DFT results

Compound  Case  Theory  Remark  Result
H2O2-induced oxidation in water of the In–N linkage in an InCl2(H2O)–NH2 cluster representing InN  stepwise oxidation mechanism, 3 additional explicit waters, etchant concentration 1 mol/L  PBE0-D3(BJ)/SMD//B3LYP-D4  this method missed its lab check; includes the metal's uptake of water; the metal may hold too few waters  Gibbs energy of the reactant complex relative to the separated reactants (25 °C) -0.8 kJ/mol; Gibbs energy of the first transition state relative to the separated reactants (In-O forms and H transfer, 25 °C) 34.5 kJ/mol
zincblende ZnSe  zinc vacancy defect, total magnetic moment 1 μB for q = -1 and 0 μB for q = -2  hybrid DFT (HSE06)  such energies were too low in their lab check  vertical emission energy if radiative (electron capture at charge -1) 1.44 eV; vertical photoionization energy (hole release from charge -1) 0.99 eV
GaP(001)-(2×4) with mixed dimers and no other adsorbates  reaction AsH2C(CH3)3(g) + Cl* → AsHC(CH3)3* + HCl(g) (exchange with a surface group; the molecule's H atom bonds to the surface group's Cl atom, and the rest of the molecule stays on the surface) at a surface Ga atom, hydrogen attached to an adjacent phosphorus atom, in-plane cell area 2.36 nm²  rev-vdW-DF2//r2SCAN+rVV10  not checked against measurements  adsorption energy before reaction (negative if bound) -0.91 eV; reaction energy (from the separated reactants to the separated products) 0.34 eV; reaction energy (from the separated reactants to the adsorbed products, before desorption) -0.06 eV; desorption energy of the gaseous product 0.39 eV
short-circuited TiN(111)/Al0.67Sc0.33N(0001)/TiN(111) capacitor with a wurtzite film and Ti-terminated electrodes  8 cation planes thick, ordered alloy with zigzag chains of the rarer cation, rock-salt TiN strained to fit the film, abrupt single-domain model, with 1/3 H added for each outermost cation at its top interface, polarized away from the top interface  r2SCAN+rVV10  not checked against measurements; the electrode is strained by up to 5.6%  out-of-plane zero-field polarization of the structure in the film's middle (counted from the layered hexagonal structure) 112.6 μC/cm²; electric displacement field in the film's middle 115.6 μC/cm²; out-of-plane strain in the film's middle (relative to the bulk at the same in-plane lattice) 0.8 %
w-AlN  palladium substitutional on aluminum, charge +2, spin 1/2, about Cs symmetry, nucleus: N with 3 Al at 1.90 to 1.95 Å and 1 Pd at 1.98 Å, 1.98 Å from the atom with the most spin, mean of 2 alike  DD-PBE0 on HSE06 geometries  -  isotropic ¹⁴N hyperfine coupling a 12.2 MHz; axial ¹⁴N hyperfine coupling b (A∥ = a + 2b) 14.0 MHz; quadrupole coupling eQVzz/h of ¹⁴N 4.01 MHz; net spin on the atom (in its Voronoi cell) 0.255 electrons
reaction Al(CH3)3* → Al(CH3)2* + CH3* on Al-terminated RuAl(100) precovered with 1.9 chd per nm²  1.61 nm² cell, chd: 1,3-cyclohexadiene  rev-vdW-DF2  this method missed its lab check on clean surfaces' barriers  activation barrier from the adsorbed reactant 0.87 eV; energy of the transition state relative to the gas-phase reactant -0.66 eV
amorphous 10:1:1 indium-gallium-zinc oxide  O atom (neighbours Zn at 2.05 Å (which has 4 O), In at 2.21 Å (5 O), In at 2.22 Å (5 O), In at 2.27 Å (5 O); 1.64 Å from the defect) at an O vacancy (charge +2; the missing O was bonded to 2 In and 1 Zn; nearest metals Zn at 1.9 Å, In at 2.2 Å, In at 2.3 Å, In at 3.2 Å and In at 3.5 Å), broadening = 1 eV, energy calibrated to expt. ZnO peak  LAK with a full core hole on r2SCAN geometries  not checked against measurements; a learned potential made the glass  peak cross-section of the O K-edge absorption (1st of 2 peaks) 1.16 Mb; peak cross-section of the O K-edge absorption (2nd of 2 peaks) 0.74 Mb
the reaction CH3C(C)CH* → CH3CC* + CH* on Al/Cu-terminated θ-CuAl2(101)  -  optB88-vdW//rev-vdW-DF2  the same calculation in rev-vdW-DF2 missed its lab check  activation barrier from the adsorbed reactant 1.59 eV